Computed values

Ta2C (tantalum carbide) [P-3m1, #164], interstitial N diffusion by RPBE on rescaled r2SCAN geometries (remark: not checked against measurements) -> migration energy for three-dimensional diffusion excluding zero-point energy 3.62 eV, energy barrier to diffusion in 3D with zero-point vibrational energy from r2SCAN 3.60 eV
Co [P63/mmc], F migration by the interstitial mechanism, ferromagnetic by RPBE (remark: not checked against measurements) -> migration energy for three-dimensional diffusion excluding zero-point energy 0.43 eV, ZPE-corrected migration barrier for 3D diffusion 0.42 eV
intermetallic PtAl2 [Fm-3m, #225], interstitial S diffusion, host Pt pushed off its site and replaced by S in the relaxed initial state by r2SCAN+rVV10 on rescaled r2SCAN geometries (remark: not checked against measurements; the lowest interstitial has a host atom off its site, which may take a high barrier to reach; in the undisturbed crystal it would dissolve less, bind to vacancies much more strongly and perhaps move faster) -> migration energy for three-dimensional diffusion excluding zero-point energy 2.38 eV, energy barrier to diffusion in 3D with zero-point vibrational energy from r2SCAN 2.39 eV
Hf [P63/mmc], Cl migration by the interstitial mechanism by PBEsol on rescaled r2SCAN geometries (remark: not checked against measurements) -> migration energy for three-dimensional diffusion excluding zero-point energy 2.07 eV, energy barrier to diffusion in 3D with zero-point vibrational energy from r2SCAN 2.05 eV
Ni3Si (nickel silicide) [Pm-3m, #221], interstitial Ar diffusion, host Si pushed off its site and replaced by Ar in the relaxed initial state by RPBE on rescaled r2SCAN geometries (remark: not checked against measurements; the lowest interstitial has a host atom off its site, which may take a high barrier to reach; in the undisturbed crystal it would dissolve less, bind to vacancies more strongly and perhaps move faster; the small cell strains the interstitial, raising its energy; the small cell strains the saddle, raising its energy; reaching this path from the most stable site may cost more) -> migration energy for three-dimensional diffusion excluding zero-point energy 0.69 eV, energy barrier to diffusion in 3D with zero-point vibrational energy from r2SCAN 0.69 eV
intermetallic NbAl3 [I4/mmm, #139], interstitial P diffusion by r²SCAN (remark: not checked against measurements) -> migration energy for three-dimensional diffusion excluding zero-point energy 0.86 eV, ZPE-corrected migration barrier for 3D diffusion 0.84 eV
RuSi (ruthenium silicide) [Pm-3m, #221], interstitial I diffusion, host Si pushed off its site and replaced by I in the relaxed initial state by RPBE on rescaled r2SCAN geometries (remark: not checked against measurements; the small cell strains the interstitial, raising its energy; the small cell strains the saddle, raising its energy) -> migration energy for three-dimensional diffusion excluding zero-point energy 1.71 eV, energy barrier to diffusion in 3D with zero-point vibrational energy from r2SCAN 1.71 eV
intermetallic RuTi [Pm-3m, #221], interstitial O diffusion by r²SCAN (remark: not checked against measurements) -> migration energy for three-dimensional diffusion excluding zero-point energy 1.86 eV, ZPE-corrected migration barrier for 3D diffusion 1.85 eV